First-principles data

[r2SCAN] CdCl2, point defect Sb_Cd in a sheet, 25% Sb-doped: net spin moment of the cell = 1 μB, largest spin moment on one atom = 0.394 μB